Simulation summary

1. GdVF6 in Fm-3m: r2SCAN+U μ_0M 0.41 T
2. tetragonal TiMn2Pt9 in P4/mmm: r2SCAN meta-GGA V/N 15 Å3/atom
3. Cs5BiO4F2 in Amm2: r2SCAN+rVV10 electron effective mass m_e* along the c direction 0.91 m_0, electron m* (∥ b) 0.98 m_0, electron effective mass along a 1.2 m_0
4. monoclinic Na3Al(PO4)2 in C2/m: r2SCAN meta-GGA P–O nearest-neighbor distance 1.51 Å, Al–O nearest-neighbor distance 1.87 Å, Na–O nearest-neighbor distance 2.25 Å